DFT results

| Compound | Symmetry | Theory | Modulus of rigidity (G) [GPa] | E-modulus [GPa] |
|---|---|---|---|---|
| hexagonal ScPdSi | P6̄2m, No. 189 | r²SCAN | 72 | 185 |
| PbIr2S4 | Fd-3m | r²SCAN | 17 | 48 |